RPBE//rev-vdW-DF2 gives the reaction SiCH3* → CH3* + Si* on Si/Ti-terminated C54-TiSi2(131) (axes a < b < c) an activation barrier from the adsorbed reactant of 0.71 eV. RPBE//rev-vdW-DF2 gives the reaction Al(dmap)Cl* → Al(dmap)* + Cl* on Al-terminated NiAl(100) (dmap: 1-dimethylamino-2-propoxide) (remark: this method puts whole depositions too far uphill) a reaction energy (each species adsorbed separately) of -0.29 eV. r2SCAN gives Si at the Σ = 5 (310)[001] symmetric tilt grain boundary in bcc W (at interstitial sites, 6.3 atoms nm⁻² of solute) (remark: the solute changed the boundary's structure) a shortest Si-W distance of 2.47 Å, a Bader charge of the Si solute of -0.58 e and an expansion normal to the boundary, relative to the clean one of 0.50 Å. ωB97M-V//ωB97X-D3(BJ) predicts that the gas-phase proton-transfer reaction SiCl(CH3)2(OCH3) + CH3OH → SiCl(CH3)(OCH3)2 + CH4 has a Eckart tunneling factor at the highest transition state (100 °C) of 2.8, a Eckart tunneling factor at the highest transition state (200 °C) of 1.8, a Eckart tunneling factor at the highest transition state (300 °C) of 1.5 and a Eckart tunneling factor at the highest transition state (400 °C) of 1.3. r2SCAN on HSE06 geometries gives Zr-site Ru in monoclinic ZrO2 (charge 0, spin 1, about C1 symmetry, nucleus: O with 1 Ru at 1.89 Å and 2 Zr at 2.11 to 2.21 Å, 1.89 Å from the atom with the most spin) a quadrupole coupling eQVzz/h of ¹⁷O of -3.71 MHz and a net spin on the atom (in its Voronoi cell) of 0.179 electrons. r2SCAN gives Au on Si's site next to Se on Si's site in diamond cubic Si (Fd-3m) (net spin 1 μB at charge 0 and 0 μB at charge -1) (remark: this method missed its lab check) a transition level above valence band (0/-1) of 0.77 eV and a transition level below conduction band (0/-1) of 0.01 eV. PBEsol on HSE06 geometries gives a Si dangling bond (backed by two Si and one O) with added F (charge 0; at the Si/SiO2 interface at the channel's lower face; nearest its centre are Si at 0.8 Å, F at 0.8 Å and O at 2.0 Å) in a stack of HfO2/SiO2 on Si(001) (model 2) (remark: atoms' shifts narrowly missed their lab check; one small model of the interface) an initial-state Si 2p binding-energy shift caused by the defect (one atom 3.8 Å from the defect's centre) of 0.03 eV, an initial-state Si 2p binding-energy shift caused by the defect (one atom 3.9 Å from the defect's centre) of 0.02 eV, an initial-state Si 2p binding-energy shift caused by the defect (mean over 2 atoms 4.1 Å from the defect's centre) of 0.01 eV, an initial-state O 1s binding-energy shift caused by the defect (one atom 4.1 Å from the defect's centre) of 0.01 eV, an initial-state O 1s binding-energy shift caused by the defect (one atom 4.2 Å from the defect's centre) of -0.04 eV and an initial-state Si 2p binding-energy shift caused by the defect (mean over 2 atoms 4.3 Å from the defect's centre) of 0.02 eV. r2SCAN+rVV10 gives the etch step (*N)2(*NH)SiF + HF(g) → (*N)(*NH)SiF2 + *NH (HF breaking the Si-N back bond (to *N)) on amorphous Si3N4 with surface concentrations [F] = 4.3 nm⁻² and [NH] = 4.3 nm⁻² (attack on the 1.80 Å bond of the Si with pre-reaction bonds to F (1.59 Å) and N (1.69, 1.80, 1.84 Å), in a cell of 1.16 nm²) (remark: a ligand bridges two atoms, which the equation doesn't show; its edge-sharing tetrahedra may be unusually reactive; one patch of a glass that a learned potential made; one site of one small amorphous model; the surface is metastable, as it has a lower form) a change in the cell's outward dipole (with the products adsorbed, from the surface before the step) of -0.02 e Å. r2SCAN+rVV10 predicts that the reaction La-O + CH3OH → La-OCH3 + H-O of one molecule with one La-O bond in La2Si2O7 glass (at a typical 2.74 Å La–O bond (attacked La with CN = 7 to O, leaving O bound to 4 La, angles 94°, 105° and 133° to the bond), final state) (remark: a learned potential made the glass; other bonds change too) has a distance from the attacked La to the leaving O of 4.65 Å, a distance from the attacked La to the molecule's O of 2.40 Å, a distance from the molecule's O to the transferred H of 3.54 Å and a distance from the leaving O to the transferred H of 0.99 Å. ωB97M-V//ωB97X-D3(BJ) predicts that RhHCl2 + BH3 → RhH2Cl + BH2Cl (gas-phase ligand exchange) (remark: not checked against measurements) has a reaction enthalpy at 298 K of -76.4 kJ/mol, a Gibbs energy of reaction at 100 °C and 1 bar of -76.7 kJ/mol, a Gibbs energy of reaction at 200 °C and 1 bar of -77.1 kJ/mol, a Gibbs energy of reaction at 300 °C and 1 bar of -77.5 kJ/mol and a Gibbs energy of reaction at 400 °C and 1 bar of -78.0 kJ/mol. HSE06 + one-dimensional multiphonon theory gives Ga-site Mg adjacent to Ga-site Be in wurtzite GaN (spin magnetic moments of 1 and 0 μB in charge states +1 and 0, respectively) (remark: one charge is never the lowest (negative U); the spin is unsure; other routes probably dominate; such values missed their lab check badly, and real capture can be far faster) a direct multiphonon capture cross-section at 300 K (electron capture at charge +1) of 1.1e-20 cm², a direct multiphonon capture cross-section at 150 K (electron capture at charge +1) of 4.8e-21 cm², a direct multiphonon capture cross-section at 450 K (electron capture at charge +1) of 4.7e-20 cm², a direct multiphonon capture coefficient at 300 K (electron capture at charge +1) of 2.9e-13 cm³/s and an activation energy of the capture cross-section near 300 K (electron capture at charge +1) of 0.07 eV. ωB97M-V/SMD//B3LYP-D4 with 12 explicit outer waters and a learned potential's vibrations gives the aqueous conversion of [Cd(C6H5O7)(OH)(H2O)2]²⁻ (octahedral, singlet, ligand bound by 1 alcohol OH and 2 carboxyl O, protonated at coordinated alcohol O) to [Cd(C6H5O7)(OH)(H2O)3]²⁻ (octahedral, singlet, ligand bound by 1 alcohol OH and 1 carboxyl O, protonated at coordinated alcohol O) (balanced by liquid water; ligand, in any protonation state: citrate) (remark: not checked against measurements; unsure by about 10 kJ/mol) a standard Gibbs energy change at 25 °C of 22.0 kJ/mol. r2SCAN+rVV10 on rev-vdW-DF2 geometries gives an ordered monolayer of the carboxylic acid C9H18O2 (R-COOH → RCOO* + ½ H2, R = octyl) on clean Nb(110) (2-molecule cell, 3.72 molecules/nm²) (remark: not checked against measurements) a work function of the uncoated surface of 4.67 eV. r2SCAN gives Y on Hf's site in HfN (Fm-3m) (rich limits set by the pure elements or spontaneous vacancies, ignoring other compounds) (remark: not checked against measurements) a solution energy (Hf-rich, Y from bulk Y) of -0.56 eV and a solution energy (N-rich, Y from bulk Y) of -1.45 eV. a mean-field microkinetic model on optB88-vdW//rev-vdW-DF2 (worse than guessing on published processes) predicts that Rh thermal ALD process [RhCl(CO)2]2/H2 on Rh(100) (doses: 10 Pa for 2 s then 100 Pa for 10 s, with 5 s purges) (remark: this model missed its lab check; the model has no sink for the precursor's carbon, so any that stays limits growth; no sign that the precursor is stable) has a highest temperature of the ALD window (scanned from 50 to 400 °C) of 200 °C. rev-vdW-DF2 predicts that the reaction Ni(CH2CHCH)* → Ni* + CH2CHCH* on Ni-terminated δ-Ni2Si(100) (axes b < a < c) precovered with 8.6 SiCl per nm² (1.05 nm² cell) (remark: this method missed its lab check on clean surfaces' barriers; the layer rearranges into a lower form than its reference; the surface itself rearranges; the layer rearranges into a higher form than its reference, and a lower one may exist; the layer has a lower arrangement that the search missed; the barrier may be far too high, as the path may not begin at the reactant's lowest pose; the saddle has no imaginary mode on a rigid slab) has a reverse activation barrier from the separately adsorbed products of 0.70 eV.